formula	space group	system	theory	N↑ − N↓ in the atom's Voronoi cell [electrons]
4H-SiC	P63mc	complex formed by oxygen replacing carbon and boron replacing silicon, 4H polytype, charge 0, spin 1/2, on the hexagonal site of C and the quasi-cubic site of Si, about Cs symmetry, nucleus: Si with 1 O at 1.85 Å and 3 C at 1.85 to 1.86 Å, 3.6 Å from the atom with the most spin, mean of 2 alike	DD-PBE0 on HSE06 geometries	0.037